Computed values

SrAg2Au3 [Cmmm] by revPBE (remark: doubtful: it includes the strain energy of another functional's geometry) → ΔH_mix relative to SrAg5 (P6/mmm) and SrAu5 (P6/mmm) -47.86 meV per atom